DFT results

Task: estimate the r2SCAN meta-GGA result for Ag₂Zn₄Ga (space group C2/m, #12).
Answer: resistivity times mean free path along worst axis 13.1 ×10⁻¹⁶ Ω m²